formula & symmetry & method & result \\
\hline
Bi$_{3}$GaSnZn & C2 & r²SCAN+SOC & mean density of states in a window of roughly ±0.4 eV centred on E$_{F}$ 0.153 states/eV per atom \\
P$_{4}$Ru$_{6}$Zr & P$\bar{6}$m2 & HSE & mean density of states in a window of roughly ±0.4 eV centred on E$_{F}$ 0.265 states/eV per atom \\
C$_{6}$Co$_{3}$Lu$_{2}$Sc & C2 & r²SCAN & mean density of states in a window of roughly ±0.4 eV centred on E$_{F}$ 0.396 states/eV per atom; Γ-point frequency of the computational cell's topmost phonon branch 1348 1/cm; ScCoC$_{2}$–LuCoC$_{2}$ mixing energy (Amm2 endmembers as reference) 6.258 meV per atom \\
Al$_{2}$Co$_{3}$Ti & P4/mmm & GGA-PBEsol & mean density of states in a window of roughly ±0.4 eV centred on E$_{F}$ 0.631 states/eV per atom; spin polarization near the Fermi level 7.95 %; maximum local spin moment 0.379 μ_B \\